Computed values

At the DFT (PBEsol) level, the Hg_Al defect (6-fold site) in monoclinic Al7Mg2Ca3 (C2/m, no. 12) (1 in 21) shows an electronic density of states near the Fermi level (within about 0.4 eV) of 0.429 states/eV per atom. According to HSE06 hybrid DFT, monoclinic Pd2V (C2/m, no. 12) has an electronic density of states near the Fermi level (within about 0.4 eV) of 0.634 states/eV per atom. At the HSEsol level, tetragonal Al2Pd2La (P4/nmm, no. 129) shows an electronic density of states near the Fermi level (within about 0.4 eV) of 0.578 states/eV per atom. At the mTASK level, Ag5ZnIn (P4/mmm) shows an electronic density of states near the Fermi level (within about 0.4 eV) of 0.299 states/eV per atom. According to SG4, the As_O defect (next to 1 Ru) in layered perovskite RuSr2O4 (1 in 20) has an electronic density of states near the Fermi level (within about 0.4 eV) of 0.596 states/eV per atom. At the r2SCAN meta-GGA level, the neutral Ge_Al defect in tetragonal AlZn4Ca2Ge3 (P-4m2, no. 115) (40-atom cell) shows an electronic density of states near the Fermi level (within about 0.4 eV) of 0.170 states/eV per atom. According to DFT (PBEsol), the neutral Va_Hf defect (next to 12 Al and 4 Hf) in rhombohedral Al8NbHf3 (R3m, no. 160) (48-atom cell) has an electronic density of states near the Fermi level (within about 0.4 eV) of 0.429 states/eV per atom. According to optB88-vdW, Cu substituting for Co (site 1 of 2) in Ti6Co7Al16 (Fm-3m) (1 in 7) has an electronic density of states near the Fermi level (within about 0.4 eV) of 0.614 states/eV per atom.